We ran HSE06 on Sc4As2PSe (space group P4/mmm, no. 123) and found that its theoretical VBM–CBM gap is 0.00 eV. We ran r2SCAN on Ni3CaSiGe3O12 (space group R-3, no. 148) and found that its volume is 9.2 Å³ per atom. When SbAgSe2 (space group R-3m) is calculated with WC (remark: doubtful: it includes the strain energy of another functional's geometry), the E_form is -0.21 eV/atom. Experimentally, SbAgSe2 (Fm-3m) has a formation enthalpy of -91 kJ/mol (298 K, EMF). We ran r2SCAN on NiCuO2 (space group I4_122, no. 98) and found that its theoretical VBM–CBM gap is 0.00 eV. Measurements on NiCuO2 (phase not stated) find a band gap of 2.4 eV (sol-gel film on p-Si).